Computed values

hexagonal WO3 in P63/mcm, #193, N replacing O (next to 1 W), 1-in-18 replacement by SCAN+rVV10 → total magnetic moment per cell 1 μ_B, maximum local spin moment 0.533 μ_B
m-LaVO4, As replacing O (site 1 of 4), 1-in-16 replacement by r2SCAN meta-GGA → total magnetic moment per cell 1 μ_B, maximum local spin moment 0.364 μ_B
monoclinic Mg5Zn3O8 in P2/m, #10, Ag replacing Mg (site 3 of 3), 1-in-10 replacement by r2SCAN meta-GGA → total magnetic moment per cell 1 μ_B, maximum local spin moment 0.428 μ_B
MnSb2O6 in P-31m, neutral Mn interstitial, 27-atom cell by DFT (PBEsol) → total magnetic moment per cell 20 μ_B, maximum local spin moment 4.125 μ_B
tetragonal Cs3ZnH5 in I4/mcm, #140, Au replacing Zn, 1-in-4 replacement by BEEF-vdW → total magnetic moment per cell 1.001 μ_B, maximum local spin moment 0.284 μ_B
Y2ScGaN4 in C2/m, neutral Y vacancy, 32-atom cell by r2SCAN meta-GGA (remark: doubtful: the moment doesn't fit the electron count, so bands are partly filled on this k-mesh) → total magnetic moment per cell 2.829 μ_B, maximum local spin moment 0.642 μ_B
rhombohedral RbAcIn2Br6 in R3, #146, Mg replacing In (site 1 of 2), 1-in-6 replacement by r2SCAN meta-GGA → total magnetic moment per cell 1 μ_B, maximum local spin moment 0.175 μ_B
ZnGeO3 in Pnma, Ag substituting for Zn, 1 in 8 by r2SCAN meta-GGA → total magnetic moment per cell 1 μ_B, maximum local spin moment 0.453 μ_B
rhombohedral SrGeF6 in R-3, #148, neutral F self-interstitial, 32-atom supercell by DFT (PBEsol) → total magnetic moment per cell 1 μ_B, maximum local spin moment 0.593 μ_B
triclinic BaCrP2O7 in P-1, #2, neutral Ba self-interstitial, 44-atom supercell by DFT (PBEsol) → total magnetic moment per cell 18 μ_B, maximum local spin moment 3.775 μ_B
YAgTe2O8 in I-4, Nb substituting for Te (site 1 of 2), 1 in 8 by DFT (PBEsol) → total magnetic moment per cell 1 μ_B, maximum local spin moment 0.157 μ_B
tetragonal AgAlSnSe4 in I-4, #82, Cl replacing Se, 1-in-20 replacement by r²SCAN+D3(BJ)-ATM → total magnetic moment per cell 1 μ_B, maximum local spin moment 0.211 μ_B